Compound; Symmetry; Case; Functional; Remark; Result
W4Mo; I4/m, tetragonal; substitutional Pb impurity at the Mo site (Pb_Mo), 1 in 5; DFT-HSE06; -; density of states within about 0.4 eV of the Fermi level 0.336 states/eV per atom
Nb3Hf2VGeSi2; Amm2, orthorhombic; -; SevenNet-l3i5 (machine-learned potential); -; formation energy -0.52 eV per atom
Pb6SnS7; Immm, orthorhombic; substitutional As impurity at the S site (As_S) (site 4 of 4), 1 in 14; DFT-PBEsol; doubtful: it relaxed to a cell whose proportions differ from the given one's by over 8%; calculated gap between filled and empty levels 0.000 eV
RbAuS2O8; P-1, triclinic; neutral O monovacancy (V_O) (site 1 of 4), 36-atom cell; DFT-r2SCAN; doubtful; calculated widest gap near the Fermi level 3.002 eV
SrAu4ZnIn; I-4m2, tetragonal; (100) surface plane, 10.6 Å film; DFT (LDA); doubtful: it includes the strain energy of another functional's geometry; surface energy 1.21 J/m²
PdTl2Br6; Fm-3m, cubic; -; PET-MAD-S 1.6 (machine-learned potential); -; volume 30.2 Å³ per atom
Mg2ScPd2; P-3m1; (10-11) surface, 12.7 Å film; TM; -; work function 3.69 eV
Ca5Al4; C2/m, monoclinic; neutral Al monovacancy (V_Al) (next to 1 Al), 36-atom cell, Al-rich; DFT (LDA); doubtful: it includes the strain energy of another functional's geometry; formation energy 0.86 eV
Cu3AsS4; P-43m; Te substituting for Cu, 1 in 12; DFT-PBEsol; -; density of states within about 0.4 eV of the Fermi level 0.418 states/eV per atom
RbTlS; P3m1, trigonal; (11-20) surface plane, 8.6 Å film; DFT-HSE06; -; calculated band gap 2.31 eV
ε-Fe3Ge; -; substitutional Ni impurity at the Ge site (Ni_Ge), 1 in 6; DFT-HSE06; -; "density of states within about 0.4 eV of the Fermi level 0.346 states/eV per atom; spin polarisation near the Fermi level -39.61 %; net spin moment of the cell 54.38 μB; largest spin moment on one atom 3.144 μB"
Ca2AlSi; -; thin film exposing the (010) face, about 11 Å thick (on the ordered crystal's own axes), with Sr for the outermost Ca; HISS; -; density of states within about 0.2 eV of the Fermi level 0.327 states/eV per atom
Sc3CoZn2; P4/mmm; (110) surface, 4.5 Å film; DFT-PBEsol; -; surface energy 1.43 J/m²
Ba4Ca3MgGe4; Pm; -; DFT-HSE06; -; energy of mixing from BaCaGe and BaMgGe in the Pnma structure 8.285 meV/atom
Mg2Zr2Zn; I4/mmm, tetragonal; -; PET-OMat-S (machine-learned potential); -; formation energy -0.10 eV per atom
NiAg11Sn4; Pmm2; In substituting for Ag (site 1 of 7), 1 in 22; r2SCAN+SOC; doubtful: it includes the strain energy of another functional's geometry; substitution energy 0.27 eV
Ba2GeNAs; P21/m, monoclinic; (010) surface plane, 4.2 Å film; DFT-r2SCAN; -; surface energy 0.39 J/m²
RuIrS4; P21/c, monoclinic; -; MACE-MPA-0 (machine-learned potential); -; formation energy -0.47 eV per atom
RhAl8; I4/mmm, tetragonal; (110) surface plane, 11.9 Å film; HSEsol; doubtful: it includes the strain energy of another functional's geometry; surface energy 1.20 J/m²
Ag2CrO2; P-3m1; -; MS-B86bl; -; "density of states within about 0.2 eV of the Fermi level 0.353 states/eV per atom; spin polarisation near the Fermi level 84.51 %; largest spin moment on one atom 2.695 μB"
SrAu2Ag2; I4/mmm, tetragonal; -; r2SCAN+SOC; -; density of states within about 0.4 eV of the Fermi level 0.327 states/eV per atom
TaVN; P3m1, trigonal; (11-20) surface plane, 4.5 Å film; DFT-r2SCAN; -; work function 3.63 eV
BaRhPdSb2; P4/nmm, tetragonal; -; PET-MAD-S 1.6 (machine-learned potential); without LO-TO splitting; highest zone-center phonon frequency 200 cm⁻¹
Ca3ZnPS2Cl; Immm; -; SevenNet-0 (machine-learned potential); -; formation energy -1.51 eV per atom